Computed values

- HfTi2TaS2Te5Se (Pm): HSE06+D3(BJ) (remark: doubtful: it includes the strain energy of another functional's geometry) energy of mixing from Hf3TaS2Te5Se and Ti3TaS2Te5Se in the Pm structure -8.571 meV/atom